Calculated properties

DFT-r2SCAN predicts that La2O3 (Pnma) (+1% biaxial strain in the (100) plane) has a hole effective mass (harmonic mean over directions) of 2.485 m₀, an elastic strain energy of 1.611 meV per atom and a mean biaxial stress (tension positive) of 1.778 GPa.

DFT-PBEsol gives C2N4Si (Pn-3m, cubic) (remark: doubtful) a hole effective mass (harmonic mean over directions) of 0.866 m₀.

TASK gives stibnite S3Sb2 (Pnma, orthorhombic) (+1.5% uniaxial strain along [001]) a hole effective mass (harmonic mean over directions) of 0.555 m₀.

DFT-HSE06 predicts that Cl6PuTl2 (P-3m1, trigonal) has a hole effective mass (harmonic mean over directions) of 2.367 m₀ and a maximum local spin moment of 3.981 Bohr magnetons.

DFT-PBEsol predicts that NaSbS2 (C2/m) (remark: doubtful: the gap is so narrow that the bands may be inverted) has a hole effective mass (harmonic mean over directions) of 0.049 m₀.

DFT (LDA) predicts that wolframite InNbO4 (remark: doubtful) has a hole effective mass (harmonic mean over directions) of 1.927 m₀.

DFT-PBEsol gives ScAgS2 (P3m1) a hole effective mass (harmonic mean over directions) of 0.435 m₀, a modulus of rigidity (Hill average) of 21.66 GPa, a VRH-averaged elastic modulus E of 59.61 GPa, a second-order elastic constant C11 of 115.0 GPa and a second-order elastic constant C12 of 53.81 GPa.

AM05 predicts that ordered Cd0.2Mg0.8Se0.6Te0.4 (Cm, monoclinic) has a hole effective mass (harmonic mean over directions) of 0.590 m₀.

DFT-PBEsol predicts that AlMg2NaSe4 (I-42m, tetragonal) (remark: doubtful) has a hole effective mass (harmonic mean over directions) of 0.529 m₀.

DFT-PBEsol gives ordered BeZnS0.5Te1.5 (R3m, rhombohedral) a hole effective mass (harmonic mean over directions) of 0.289 m₀, a modulus of rigidity (Hill average) of 33.30 GPa, a VRH-averaged elastic modulus E of 84.32 GPa, a second-order elastic constant C11 of 108.6 GPa and a second-order elastic constant C12 of 35.77 GPa.

DFT-HSE06 gives B2BaGeO6 (R-3, rhombohedral) (remark: doubtful) a hole effective mass (harmonic mean over directions) of 2.160 m₀.

DFT-PBEsol gives In3GaP4 (Amm2) (+0.75% biaxial strain in the (001) plane) a hole effective mass (harmonic mean over directions) of 0.141 m₀, an elastic strain energy of 0.783 meV per atom and a mean biaxial stress (tension positive) of 0.717 GPa.

r²SCAN+rVV10 gives MgO6SiY2 (R-3, rhombohedral) (remark: doubtful) a hole effective mass (harmonic mean over directions) of 1.958 m₀.

DFT-r2SCAN gives CsLaS2 (R-3m, rhombohedral) (+1.6% biaxial strain in the (11-20) plane) a hole effective mass (harmonic mean over directions) of 0.876 m₀, an elastic strain energy of 3.927 meV per atom and a mean biaxial stress (tension positive) of 1.215 GPa.

GLLB-SC gives AlIn5P5Sb (Pmm2, orthorhombic) (+2% uniaxial strain along [100]) (remark: doubtful) a hole effective mass (harmonic mean over directions) of 0.183 m₀.

DFT-r2SCAN gives ordered Cs0.5Rb0.5NaCdO2 (C2, monoclinic) a hole effective mass (harmonic mean over directions) of 1.496 m₀.